Calculated properties

Calculations on zinc blende BeTe (ε_[111] = +0.5%, uniaxial) with PBEsol yield an a-axis length of 5.613 angstrom, a mass per unit volume of 5.130 g/cm3, an average nearest-neighbor distance of 2.429 angstrom, a minimum distance from Te to its nearest neighbors of 2.429 angstrom, a maximum first-shell Te–neighbour separation r_max of 2.435 angstrom and an average lateral strain of -0.086 %. As measured, unstrained BeTe (zincblende, F-43m) has a = 5.63 Å and a density of 5.09 g/cm³ (calculated density).